Simulation summary

K<sub>2</sub>Li<sub>2</sub>HfSe<sub>4</sub> [No. 12] by SOGGA (remark: doubtful) => harmonic average of the effective mass of holes over crystal directions 0.486 m_e
Rb<sub>2</sub>PdOSe [No. 44] by LDA => harmonic average of the effective mass of holes over crystal directions 1.248 m_e
Sr<sub>2</sub>ZrSnO<sub>6</sub> [No. 6] by r²SCAN (remark: doubtful) => harmonic average of the effective mass of holes over crystal directions 4.111 m_e
K2Na2TiTe4 [C222] by LDA => harmonic average of the effective mass of holes over crystal directions 0.890 m_e